According to transition-state theory on r²SCAN+rVV10 (no better than guessing on published processes), the initial uptake of (cyclopentadienyl)tris(dimethylamido)hafnium after the inhibitor hexanethiol (100 Pa; a layer with a one-molecule gap in each cell wherever it stays) on Cu(111) (clean) vs. a-SiO2 (4.1 OH nm⁻²) (partial pressure of the precursor: 10 Pa) (remark: this method missed its lab check on sticking probabilities; first steps on ideal surfaces, not a film's selectivity; one patch of a glass that a learned potential made; the slab has a lower form; this approach missed its lab check on selectivity; uptake on Cu(111) is rough) has a log10 of the uptake rate ratio of Cu(111) to SiO2 at 150 °C of -50.9 and a log10 of the uptake rate ratio of Cu(111) to SiO2 at 250 °C of -42.4.